Computed values

| Formula | Symmetry | Case | Theory | Remark | Result |
|---|---|---|---|---|---|
| a single Sn adatom on monolayer 1T-PtS2 | - | - | r2SCAN+rVV10 | this method missed its lab check on metal adatoms | adatom adsorption energy, E_ads = E(slab+atom) − E(slab) − E(atom) -1.720 eV |
| atomic Cl on IrSi(011) (axes b < a < c, Si-terminated) precovered with 5.1 OH per square nanometre | - | cell cross-section 1.57 nm^2 | rev-vdW-DF2 | - | d(Cl_ads–Ir_surf), shortest 2.49 angstrom |
| dissociation of adsorbed SiH₃Cl into adsorbed SiH₂Cl and H on the Cl-covered, Si-terminated TaSi₂(101̄2) surface (9.2 Cl nm⁻²) | - | cell cross-section 1.53 nm^2 | harmonic transition-state theory on r2SCAN+rVV10//rev-vdW-DF2 | the same calculation in rev-vdW-DF2 missed its lab check on clean surfaces' barriers; the layer has a lower arrangement that the search missed; the barrier may be too high, as the path starts above the reactants' lowest state; the surface itself rearranges; counts from the reactant's rearranged layer; the top may be too high, as its layer is in a higher form than the reactant's; may include a further rebuilding of the surface; the layer is metastable | log10 of the reactive sticking coefficient at 300 °C, neglecting site blocking by the layer -15.9 |
| NiCl₂ adsorbed on a silicon-terminated NiSi₂(111) slab precovered with 15.6 nickel atoms per nm² | - | cell cross-section 1.15 nm^2 | RPBE//rev-vdW-DF2 | the same calculation in rev-vdW-DF2 missed its lab check on clean surfaces | adsorbate binding energy (negative = attractive) -2.53 eV |
| Mo(110) bearing 0.5 ML O at threefold hollow sites in a (2×1) arrangement | - | band of the in-plane vibration of H bonded to three Mo (mixed with the up-and-down vibration of H bonded to three Mo; the higher in wavenumber of 2 such; one mode per cell) at the reacting site after the step H2S → SH* + H* (H2S dissociates at a bond to H), supercell cross-section 1.1 nm² | r2SCAN+rVV10 | such values missed their lab check in r2SCAN+rVV10; the product may have lower forms | wave number (harmonic) 836 cm⁻¹; harmonic vibrational frequency upon H-to-D isotopic substitution 592 cm⁻¹ |
| amorphous Ga-Zn oxide (Ga:Zn = 5:1) | - | O atom (bonded to 2 Ga and 1 Zn at 1.79 to 1.97 Å) (the higher in coupling of 2 such), defect-free, quenched sample 3 | LAK on r2SCAN geometries | such values missed their lab check; a learned potential made the glass | ¹⁷O quadrupolar coupling constant C_Q 5.27 MHz |
| wurtzite gallium nitride | - | Wᵢ, charge +2, spin 1, about Cs symmetry, nucleus: Ga with 4 N at 1.91 to 2.00 Å, 2.86 Å from the atom with the most spin | PBEsol on HSE06 geometries | the isotropic part lacks core polarization | ⁶⁹Ga isotropic hyperfine coupling 62.1 MHz; b(⁶⁹Ga) (axial hf term, A∥ = a + 2b) 2.28 MHz |
| bare (0001)-oriented Ru | - | band of the C-H stretch of CH2 bonded to C and three Ru (the higher in wavenumber of 2 such; one mode per cell) at the reacting site after the step ZnEt* → Zn* + Et* (earlier: ZnEt2 dissociates at its bond to Et), supercell cross-section 1.0 nm² | r2SCAN+rVV10 | such values missed their lab check in r2SCAN+rVV10; the product may have lower forms | wave number (harmonic) 2427 cm⁻¹; harmonic vibrational frequency upon H-to-D isotopic substitution 1787 cm⁻¹ |
| TaI₅* → TaI₄* + I* on the Al-terminated Al₃Ta(110) surface with 5.0 C₂H₅/nm² preadsorbed | - | cell cross-section 1.4 nm^2 | rev-vdW-DF2 | this method missed its lab check on clean surfaces' barriers; the layer rearranges into a higher form than its reference, and a lower one may exist; it binds differently on the clean surface | change in transition-state energy from the clean surface, with both energies relative to the gas 2.29 eV |
| Au on Si's site with added H near the interface of SiO2 on Si(001) | - | 3.6 Å into the Si from interface 1 | r²SCAN | one site in one model; not checked against measurements | binding energy with respect to atomic H (positive = exothermic binding), q = +1 → +1 2.35 eV; binding energy with respect to atomic H (positive = exothermic binding), q = 0 → 0 2.49 eV; binding energy with respect to atomic H (positive = exothermic binding), q = -1 → -1 2.15 eV; binding energy with respect to atomic H (positive = exothermic binding), q = -2 → -2 2.21 eV; H binding energy with respect to the isolated atom, Fermi energy at the valence-band edge of Si (positive if binding is favourable) 2.49 eV; binding energy Eb with respect to a free H atom (EF at Si mid-gap, Eb > 0 if bound) 2.41 eV |
| (0001) LaF₃ | - | ligand transfer F* + SiI4 → I* + SiFI3, which hands I to a top La atom (originally bonded to 9 F), 1.33 nm^2 surface supercell | rev-vdW-DF2//r2SCAN+rVV10 | not checked against measurements | adsorption energy before reaction (negative if bound) -0.61 eV |
| adsorbate-free Pd (111) facet | - | N atom (in H3N2; bonded to H and N, and to Pd of the surface) of the adsorbed product of the step N2H4 → NHNH2* + H* (N2H4 dissociates at a bond to H), adsorbed at a surface density of 0.95 × 10¹⁴ per cm² | PBEsol ΔSCF on r2SCAN+rVV10 geometries | not checked against measurements; the product may have lower forms | N 1s binding energy shift with respect to N bound to 2 H and another N in gaseous N₂H₄ (adsorbate-free surface's work function added) -2.44 eV |
| ZnEt2 adsorbed on bare monoclinic ZrO2(001) | - | coverage 0.93 per nm², intact | r2SCAN+rVV10 | the surface is metastable, as it has a lower form | net charge of the adsorbed species by Bader partitioning 0.05 e; change in vacuum level on adsorption -0.61 eV |
| bare bixbyite In2O3(111) | - | C atom (bonded to 3 H and C; 1.5 Å above the adsorbate-free surface's top heavy atom) of intact adsorbed Hf(NEtMe)4, coverage 0.56 per nm² | r2SCAN+rVV10 | - | C–H bond length 1.09 angstrom; bonded C–C distance 1.52 angstrom |
| amorphous indium silicon oxide (In:Si = 14:1 in atomic ratio) with interstitial hydrogen | - | charge: -1, H–In bonds: 1.91 Å and 1.96 Å, nearest O to H: 2.57 Å | r²SCAN | a learned potential made the glass; this method's wavenumbers just missed their lab check | highest H vibrational frequency in the harmonic approximation 1446 cm⁻¹; net Bader charge of H -0.45 e |
| MoSi2 | I4/mmm | B migration by the interstitial mechanism, at the highest saddle for diffusion along [001], B next to 6 Si and 2 Mo | r²SCAN | - | B Bader charge -1.41 e; Bader atomic volume of boron 10.1 Å^3 |
| diamond cubic silicon | - | (Se_{Si} + Al_{Si}) complex, ground-state structure at each charge state q | HSE06 | - | V_rel (q = 0) 8.6 Å^3; biaxial strain coefficient of the formation energy, (001) plane, tensile strain positive, charge state q = 0 -66 meV/%; dE_f/dε for uniaxial stress ∥ [110] (ε > 0 in tension, q = 0, min. over orientations) -49 meV/%; highest slope of formation energy vs. tensile strain among defect orientations, uniaxial stress along [110], charge 0 -13 meV/% |
| [Cr(C₂H₇O₇P₂)(H₂O)₅]²⁺(aq) | - | octahedral, quartet, ligand bound by 1 phosphoryl O, protonated at alcohol O and phosphoryl O ×3; ligand, in any protonation state: 1-hydroxyethane-1,1-diphosphonate | B3LYP-D4/C-PCM with no outer waters | - | maximum harmonic vibrational wavenumber 3788 cm⁻¹ |
| gaseous TiI | - | name: titanium monoiodide | binary-encounter-Bethe (BEB) theory on G0W0 levels//ωB97X-D3(BJ) | not checked against measurements | total electron-impact ionization cross section Q_ion(50 eV) 11.0 Å²; total electron-impact ionization cross section Q_ion(70 eV) 10.9 Å²; total electron-impact ionization cross section Q_ion(100 eV) 10.0 Å²; total electron-impact ionization cross section Q_ion(200 eV) 7.52 Å²; total electron-impact ionization cross section Q_ion(500 eV) 4.26 Å²; total electron-impact ionization cross section Q_ion(1000 eV) 2.55 Å² |
| amorphous HfO₂ with 6.7 OH groups/nm² | - | C atom (bonded to 3 H and C; one of 3 alike) of intact adsorbed tBuNH2, adsorbed at a surface density of 0.84 × 10¹⁴ per cm² | r2SCAN on r2SCAN+rVV10 geometries | one small patch, and a learned potential made the glass | C Bader charge (ground state) -0.02 e; Bader charge of C with the core hole (hole charge included) -1.10 e; adsorbate's uptake of Bader electrons in response to core ionisation (overstates the charge transfer) 0.09; range of initial-state C 1s core-level shifts among like atoms (max − min) 0.30 eV |
| low-density amorphous InGaZnO₄ (5.24 g/cm³) | - | O atom (neighbours Ga at 1.86 Å (which has 3 O), Zn at 1.99 Å (4 O), In at 2.09 Å (5 O); 2.78 Å from the defect) at an O vacancy (charge 0; the missing O was bonded to 2 Ga and 1 Zn; nearest metals Ga at 1.3 Å, Ga at 1.5 Å, Zn at 3.1 Å, Ga at 3.9 Å and In at 3.9 Å) | r2SCAN ΔSCF | not checked against measurements; a learned potential made the glass | O 1s core-level shift (CLS) from the mean O binding energy in the pristine film -0.47 eV |
| MgZnSe₂ | P4̄m2 | Nᵢ, alloy with an ordered atomic arrangement | HSE06 | - | minimum N–Se interatomic distance in charge state +1 1.72 angstrom; minimum N–Se interatomic distance in charge state 0 1.82 angstrom; minimum N–Zn interatomic distance in charge state -1 1.93 angstrom |
| Mo₃Al | Pm3̄n | W_{Al} | PBEsol on r2SCAN geometries | not checked against measurements | solution energy of W relative to bulk W and bulk Al 1.74 eV |
| the gas-phase insertion NbH3Cp2 + SiCl2 → NbH2(SiHCl2)Cp2 | - | - | transition-state theory with Eckart tunneling on ωB97M-V//ωB97X-D3(BJ) | this method missed its lab check on rates; overstated, as the saddle lies below the reactants; may be far slower at low pressure | log10 of the high-pressure-limit rate constant (cm³ molecule⁻¹ s⁻¹) at 100 °C -11.2; log10 of the high-pressure-limit rate constant (cm³ molecule⁻¹ s⁻¹) at 200 °C -12.0; log10 of the high-pressure-limit rate constant (cm³ molecule⁻¹ s⁻¹) at 300 °C -12.6; log10 of the high-pressure-limit rate constant (cm³ molecule⁻¹ s⁻¹) at 400 °C -13.0 |